First-principles data

Calculations on the V_C-V_Si associate in 4H-SiC (space group P63mc, no. 186) (4H polytype, charge -1, spin 1/2, on the quasi-cubic site of C and the quasi-cubic site of Si, about Cs symmetry, nucleus: C with 4 Si at 1.88 to 1.90 Å, 2.93 Å from the atom with the most spin, mean of 2 alike) with PBEsol on HSE06 geometries (remark: a mean over unlike nuclei or directions) yield an A_iso(¹³C) of 10.8 MHz, an axial component b of the carbon-13 hyperfine tensor (A∥ = a + 2b) of 4.21 MHz and a site spin magnetisation (Voronoi-cell integration) of 0.038 electrons.
With r2SCAN on HSE06 geometries, we obtain for the C_i-C_i associate in cubic diamond (C) (charge +1, spin 1/2, about C2h symmetry, nucleus: C with 4 C at 1.55 to 1.65 Å, 2.4 Å from the atom with the most spin, mean of 2 alike) (remark: in a test radical the isotropic part was over 25% off the all-electron value) an A_iso(¹³C) of 40.4 MHz and an axial component b of the carbon-13 hyperfine tensor (A∥ = a + 2b) of 1.35 MHz.